Simulation summary

crystal; case; functional; remark; initial-state O 1s core-level binding energy shift relative to the O average in the defect-free film [eV]; defect-induced initial-state shift in the O 1s binding energy of the same atom [eV]
amorphous oxide of Ga and Zn in the atomic ratio 1:1; "O atom (of a hydroxyl; neighbours Zn at 1.92 Å (which has 3 O), Zn at 1.96 Å (4 O), Zn at 2.38 Å (6 O); H at 0.977 Å; 0.98 Å from the defect) at interstitial H (charge -1; as a hydroxyl; nearest metals Zn at 2.4 Å, Zn at 2.5 Å, Ga at 2.6 Å, Ga at 2.7 Å and Zn at 2.7 Å)"; r2SCAN meta-GGA; "not checked against measurements; a learned potential made the glass; metals trap two of the electrons; includes a lasting rearrangement of the glass; without the cell's charged background, about 0.2 eV higher per unit of positive charge; with the core hole its sign may differ"; -0.45; -0.36
amorphous In-Ga-Zn oxide (In:Ga:Zn = 1:2:1); "O atom (bonded to 2 Ga and 1 Zn; 2.63 Å from the defect) at interstitial H (charge -1; as H on metal; nearest metals Ga at 1.6 Å, Ga at 2.7 Å, Zn at 2.7 Å, Zn at 3.0 Å and Zn at 3.3 Å)"; r2SCAN meta-GGA; "not checked against measurements; a learned potential made the glass; usually not the lowest form at this charge; without the cell's charged background, about 0.2 eV higher per unit of positive charge; with the core hole its sign may differ"; -0.19; -0.19
amorphous mixed oxide of indium, gallium and zinc in the atomic proportions 3:2:1; "O atom (bonded to 3 In and 1 Ga; to 2 In and 1 Ga without the defect; 3.89 Å from the defect) at an O vacancy (charge +2; the missing O was bonded to 3 In and 1 Zn; nearest metals In at 2.3 Å, In at 2.3 Å, Zn at 2.5 Å, In at 2.5 Å and Ga at 3.4 Å)"; r2SCAN meta-GGA; "not checked against measurements; a learned potential made the glass; includes a lasting rearrangement of the glass; without the cell's charged background, about 0.2 eV higher per unit of positive charge; with the core hole its sign may differ"; -0.16; -0.01
amorphous oxide of In and Ga in the atomic ratio 1:1; "O atom (bonded to 2 In and 2 Ga; 2.86 Å from the defect) at an O vacancy (charge 0; the missing O was bonded to 3 In and 1 Ga; nearest metals In at 1.7 Å, In at 2.0 Å, In at 2.4 Å, Ga at 2.4 Å and Ga at 3.4 Å)"; r2SCAN meta-GGA; "not checked against measurements; a learned potential made the glass; with the core hole its sign may differ"; -0.09; 0.31
amorphous oxide of In and Zn in the atomic ratio 1:3; "O atom (bonded to 2 In and 2 Zn; 3.23 Å from the defect) at an O vacancy holding one H (charge -1; as H on metal; the missing O was bonded to 1 In and 3 Zn; nearest metals Zn at 1.9 Å, Zn at 2.1 Å, Zn at 2.1 Å, In at 2.2 Å and Zn at 3.1 Å)"; r2SCAN meta-GGA; "not checked against measurements; a learned potential made the glass; it may ionize in a larger cell; metals trap two of the electrons, and in HSE06 such forms are almost never as stable as charge +1; without the cell's charged background, about 0.2 eV higher per unit of positive charge; with the core hole its sign may differ"; 0.02; 0.03
amorphous mixed oxide of indium, gallium and zinc in the atomic proportions 5:1:6; "O atom (bonded to 1 In, 1 Ga and 2 Zn; 3.97 Å from the defect) at interstitial H (charge -1; as a hydroxyl; nearest metals Zn at 2.4 Å, Zn at 2.4 Å, Zn at 2.4 Å, Ga at 2.6 Å and In at 2.7 Å)"; r2SCAN meta-GGA; "not checked against measurements; a learned potential made the glass; it may ionize in a larger cell; metals trap two of the electrons, and in HSE06 such forms are almost never as stable as charge +1; includes a lasting rearrangement of the glass; without the cell's charged background, about 0.2 eV higher per unit of positive charge; with the core hole its sign may differ"; 0.28; -0.17
amorphous In-Ga oxide (In:Ga = 1:5); "O atom (bonded to 3 Ga; 3.64 Å from the defect) at interstitial H (charge +1; as a hydroxyl; nearest metals Ga at 2.3 Å, Ga at 2.5 Å, Ga at 2.6 Å, Ga at 3.0 Å and Ga at 3.2 Å)"; r2SCAN meta-GGA; "not checked against measurements; a learned potential made the glass; without the cell's charged background, about 0.2 eV higher per unit of positive charge; with the core hole its sign may differ"; 0.42; 0.23
amorphous mixed oxide of indium, gallium and zinc in the atomic proportions 2:1:1; "O atom (bonded to 3 In and 1 Ga; 3.44 Å from the defect) at an O vacancy with one H 2.6 Å away (charge -1; as H on metal; the missing O was bonded to 1 In, 1 Ga and 2 Zn; the metals nearest to the vacant site are Ga at 1.6 Å, In at 1.7 Å, Zn at 2.2 Å, Zn at 2.3 Å and Zn at 3.6 Å)"; r2SCAN meta-GGA; "not checked against measurements; a learned potential made the glass; metals trap two of the electrons, and in HSE06 such forms are almost never as stable as charge +1; without the cell's charged background, about 0.2 eV higher per unit of positive charge; with the core hole its sign may differ"; 0.05; -0.18
amorphous Ga-Zn oxide (Ga:Zn = 5:1); "O atom (bonded to 2 Ga and 1 Zn; 3.31 Å from the defect) at an O vacancy holding one H (charge +1; as H on metal; the missing O was bonded to 3 Ga; nearest metals Ga at 1.8 Å, Ga at 1.8 Å, Ga at 2.0 Å, Zn at 2.9 Å and Ga at 3.0 Å)"; r2SCAN meta-GGA; "not checked against measurements; a learned potential made the glass; without the cell's charged background, about 0.2 eV higher per unit of positive charge; with the core hole its sign may differ"; -0.25; -0.06
amorphous oxide of In and Ga in the atomic ratio 2:1; "O atom (bonded to 2 In and 1 Ga; 3.90 Å from the defect) at an O vacancy holding one H (charge +1; as H on metal; the missing O was bonded to 2 In and 1 Ga; nearest metals Ga at 2.0 Å, In at 2.1 Å, In at 2.2 Å, In at 3.4 Å and In at 3.6 Å)"; r2SCAN meta-GGA; "not checked against measurements; a learned potential made the glass; includes a lasting rearrangement of the glass; without the cell's charged background, about 0.2 eV higher per unit of positive charge; with the core hole its sign may differ"; 0.23; -0.12
amorphous mixed oxide of indium, gallium and zinc in the atomic proportions 1:4:1; "O atom (bonded to 3 Ga; 3.55 Å from the defect) at an O vacancy holding one H (charge +1; as H on metal; the missing O was bonded to 2 Ga and 1 Zn; nearest metals Ga at 1.7 Å, Ga at 2.2 Å, Zn at 2.7 Å, Ga at 2.9 Å and Ga at 3.5 Å)"; r2SCAN meta-GGA; "not checked against measurements; a learned potential made the glass; without the cell's charged background, about 0.2 eV higher per unit of positive charge; with the core hole its sign may differ"; 0.09; 0.20
amorphous oxide of In and Zn in the atomic ratio 1:5; "O atom (bonded to 4 Zn; 3.55 Å from the defect) at interstitial H (charge +1; as a hydroxyl; nearest metals Zn at 2.3 Å, Zn at 2.4 Å, Zn at 2.5 Å, Zn at 2.6 Å and Zn at 3.1 Å)"; r2SCAN meta-GGA; "not checked against measurements; a learned potential made the glass; without the cell's charged background, about 0.2 eV higher per unit of positive charge; with the core hole its sign may differ"; 0.10; -0.02